DFT (r2SCAN) predicts that MoTa5C3N3 (Imm2, no. 44) (remark: doubtful: it includes the strain energy of another functional's geometry) has a formation energy of -0.79 eV/atom. DFT (PBE) predicts that MnCr2B2 (Pnnm, no. 58) has a formation energy of -0.43 eV/atom. DFT (PBEsol) gives GaIn2YN4 (I4/mmm, no. 139) a formation energy of -0.40 eV/atom. PET-OMat-S (machine-learned potential) gives Fe2Co3Au3 (Pmmm) a formation energy of 0.13 eV/atom. DFT (PBE) predicts that Sn8CuAg (C222, no. 21) has a formation energy of 0.03 eV/atom. PET-OMat-S (machine-learned potential) gives Fe3Si (Pm-3n, no. 223) a formation energy of -0.28 eV/atom. As measured, Fe3Si (Fm-3m) has a formation enthalpy of -93.8 kJ/mol (298 K). MACE-MPA-0 (machine-learned potential) predicts that ZrTiN2 (P4/mmm) has a formation energy of -1.68 eV/atom. RPBE gives ZrNbSi2 (Pmmm) a formation energy of -0.41 eV/atom.